First-principles data

| Crystal | Case | Method | Shortest N(adsorbate)-Rh(surface) bond length [angstrom] |
|---|---|---|---|
| NH on an otherwise clean Rh(111) surface | adsorbed without dissociation, 1.01/nm² | RPBE | 1.98 |